First-principles data

Task: estimate the PBEsol ΔSCF on r2SCAN+rVV10 geometries result for a surface Hf atom (bonded to 4 O, and to O and C of the adsorbate; 0.7 Å below the adsorbate-free surface's top heavy atom) beside reacted AlMe2(OiPr) (split into C4H10AlO (on Hf and O) and CH3 (on Hf)) on bare monoclinic HfO2(001) (coverage 0.95 per nm²) (remark: its lab check passed, but had no case like this; the surface is metastable, as it has a lower form; its calibration, in a metal, may not carry over; other products may be lower; less sure for a transition metal in a compound).
Answer: Hf 4f7/2 binding energy (referenced to the vacuum level of the adsorbate-free surface, calibrated to one measured line) 21.82 eV